First-principles data

Fe2WO6 (R3m) | r²SCAN+U | magnetisation with spins free to turn 0.00 T | net moment per magnetic atom with spins free to turn 0.00 μB
V3In2Sn5 (P-1) | DFT-r2SCAN | volume 21.9 Å³ per atom